Computed values

We ran DD-RSH-CAM on In-site Hf in zinc-blende InAs (F-43m) and found that its shortest Hf–As bond length, q = +1 is 2.61 Å and its off-centre displacement of the Hf atom at charge +1 is 0.09 Å. When Hf on Al's site in zinc-blende AlAs (F-43m) is calculated with HSE06 hybrid DFT, the shortest Hf–As bond length, q = +1 is 2.58 Å and the off-centre displacement of the Hf atom at charge +1 is 0.09 Å.